First-principles data

Within r²SCAN, an O atom (bonded to 2 In and 1 Ga; 2.83 Å from the defect) at an O vacancy (charge +2; the missing O was bonded to 1 In and 2 Ga; nearest metals Ga at 2.4 Å, Zn at 2.7 Å, Ga at 2.7 Å, In at 2.8 Å and Zn at 2.8 Å) in amorphous InGaZnO4 (cooled at 3 K/ps) (remark: not checked against measurements; a learned potential made the glass; without the cell's charged background, about 0.2 eV higher per unit of positive charge; with the core hole its sign may differ) is found to have an initial-state O 1s binding-energy shift (relative to its element's mean in the defect-free film) of 0.02 eV and an initial-state O 1s binding-energy shift (relative to the same atom without the defect) of 0.04 eV.